Calculated properties

Experiment gives La2O2S (P-3m1) a density of 5730 kg/m³. When hexagonal lanthanum oxysulphide in P-3m1, trigonal is calculated with r2SCAN, the density is 5.72 g/cm³, the energy above competing phases is -120 meV/atom and the cohesive energy is 6.76 eV/atom.
When As3 Ga3 In2 S3 in Pmm2, orthorhombic is calculated with r2SCAN+rVV10, the largest acousto-optic figure of merit for longitudinal sound is 24.58 10⁻¹⁵ s³/kg, the largest Brillouin figure n⁷p²/ρv is 321 10⁻⁹ m² s/kg, the change of the mean refractive index with pressure is -1.35 10⁻³ per GPa and the largest stress-optic coefficient is 36.39 per TPa.
We ran phonons alone in r2SCAN, at 300 K on Nb1 Tc2 Ti1 in Fm-3m, cubic and found that its mean free path of electrons at 300 K is 8.9 nm and its phonon-limited resistivity at 300 K is 10.10 μΩ cm.
We ran r2SCAN, with independent particles on Ge2 Nd3 Rh2 in Pbcm, orthorhombic and found that its film's extinction coefficient k at 193 nm is 2.10, its film's refractive index n at 193 nm is 1.53 and its thickness for an optical density of 3 at 193 nm is 52 nm.
We ran r2SCAN+rVV10 on the (010) surface of Sr2SnBi2 in Cmc21 and found that its surface energy is 0.5 J/m2.
When Ga1 La1 Te2 in R-3m, rhombohedral (temperature: 300, grain: 20) is calculated with HSE06, the lattice thermal conductivity along c at 300 K by the Boltzmann equation in HSE06 is 0.65 W/(m K).
When GePN3 in P21 is calculated with r2SCAN, the energy of formation is -0.3 eV/atom.
When Co6 Fe1 Mn1 in Amm2, orthorhombic is calculated with r2SCAN, the bulk modulus is 191 GPa.
We ran r2SCAN+rVV10 on Ag1 In1 Mg2 Te4 in I-42m, tetragonal and found that its shear modulus is 13 GPa and its Young's modulus is 35 GPa.
We ran HSE06 on Cd4 Te5 Zn1 in I-4, tetragonal (temperature: 300) and found that its lattice thermal conductivity along c at 300 K by the Boltzmann equation in HSE06 is 4.94 W/(m K).
We ran r2SCAN on La1 Li1 Te2 in R-3m, rhombohedral and found that its volume is 32 Å³/atom.
We ran DD-RSH-CAM with spin-orbit coupling on Pb2CrO5 in C2/m and found that its calculated excess of the least direct gap over the band gap by DD-RSH-CAM is 0.35 eV.
Measurements on CdSnO3 (R-3) find a band gap of 3.07 eV (ilmenite). When ilmenite cadmium metastannate in R-3, rhombohedral is calculated with HSE06, the calculated band gap is 2.8 eV.
We ran r2SCAN on Mg3 S4 Zn1 in P-43m, cubic and found that its static permittivity is 7.
We ran r2SCAN on ScMg2Ni in Cmcm and found that its density is 3.33 g/cm³, its energy above competing phases is 66 meV/atom, its cohesive energy is 3.20 eV/atom and its states at Fermi level is 0.69 per eV per atom.
When Hg2SnGeP4 in I-4 is calculated with r2SCAN, the bulk modulus is 70 GPa.
We ran r2SCAN on Ag3 Pt1 in Pmmm, orthorhombic and found that its density is 12.94 g/cm³, its energy above competing phases is 27 meV/atom, its cohesive energy is 3.59 eV/atom and its states at Fermi level is 0.33 per eV per atom.
When In4S3 in Pnnm (temperature: 300, bands: hse06, carriers: holes, doping: 19) is calculated with phonons at Γ and the response to a field (r2SCAN+rVV10), the static permittivity, as AMSET was given it is 24.9 and the polar phonon's effective energy is 20 meV.
We ran r2SCAN on Nb5 O15 Sr3 in C2/m, monoclinic and found that its spin polarisation of the current, negative for the minority spin is 0.00 %, its lowest plasma frequency of any direction is 2.55 eV, its highest plasma frequency of any direction is 2.58 eV, its resistivity times mean free path is 35.1 10⁻¹⁶ Ω m², its resistivity times mean free path, along the best axis is 34.1 10⁻¹⁶ Ω m² and its resistivity times mean free path, along the worst axis is 36.2 10⁻¹⁶ Ω m².
When Br2 Ho2 Pt1 in R-3m, rhombohedral is calculated with rev-vdW-DF2, the volume is 27 Å³/atom.
We ran r2SCAN on MoSi2-type Ti2Zn in I4/mmm and found that its volume is 16 Å³/atom.
When Ca4TeSe3 in R3m (temperature: 300, grain: 20) is calculated with Boltzmann equation in PET-MAD, on a structure that the potential relaxed and DFT didn't, the share of the lattice thermal conductivity that is tunnelling between modes at 300 K by the Boltzmann equation in a learned potential is 1.94 %, the share of the heat-carrying phonons' scattering that is by four-phonon collisions at 300 K by the Boltzmann equation in a learned potential is 12.3 %, the free path beyond which half of the heat is carried at 300 K by the Boltzmann equation in a learned potential is 22.6 nm, the lattice thermal conductivity along a at 300 K by the Boltzmann equation in a learned potential is 4.58 W/(m K), the lattice thermal conductivity along b at 300 K by the Boltzmann equation in a learned potential is 4.58 W/(m K) and the lattice thermal conductivity along c at 300 K by the Boltzmann equation in a learned potential is 2.02 W/(m K).
We ran r2SCAN on InGaSnO5 in P2/m and found that its lattice thermal conductivity along a at 300 K by the Boltzmann equation in r2SCAN is 9.36 W/(m K), its lattice thermal conductivity along b at 300 K by the Boltzmann equation in r2SCAN is 24.30 W/(m K), its lattice thermal conductivity along c at 300 K by the Boltzmann equation in r2SCAN is 7.88 W/(m K), its free path beyond which half of the heat is carried at 300 K by the Boltzmann equation in r2SCAN is 92.5 nm, its mean lattice thermal conductivity with one isotope of each element at 300 K by the Boltzmann equation in r2SCAN is 14.17 W/(m K) and its share of the heat-carrying phonons' scattering that is by four-phonon collisions at 300 K by the Boltzmann equation in r2SCAN is 5.2 %.
When lithium orthotitanate in Cmcm, orthorhombic is calculated with r2SCAN+rVV10, the bulk modulus is 89 GPa.
When Ag1 Ce1 Mg1 in P-62m, hexagonal is calculated with r2SCAN, the shear modulus is 17 GPa and the Young's modulus is 46 GPa.
When Ba1 O3 in Aea2, orthorhombic is calculated with PBE0, the calculated least direct gap is 5.08 eV, the density is 4.53 g/cm³ and the energy above competing phases is 91 meV/atom.
When N4 Zn1 Zr6 in Cmcm, orthorhombic is calculated with r2SCAN, the shear modulus is 110 GPa and the Young's modulus is 277 GPa.
We ran r2SCAN, for the best-conducting or the mean polarisation on Cu1 Pd6 Zr1 in P4/mmm, tetragonal (remark: above a zero of ε1 at 1.44 eV that is too damped to count) and found that its energy of the lowest plasmon for the best-conducting or the mean polarisation is 9.27 eV.
We ran HSE06 on telluronevskite (Bi3TeSe2) in P-3m1 and found that its calculated band gap is 0.0 eV.
We ran r2SCAN on the (02-21) surface of Li2Pr2Cu15 in R-3m and found that its surface energy is 1.3 J/m2.
When rock-salt promethium mononitride is calculated with r2SCAN, the volume is 17 Å³/atom.
When Ga2 O4 Pb1 in Ama2, orthorhombic is calculated with r2SCAN+rVV10, the bulk modulus is 71 GPa.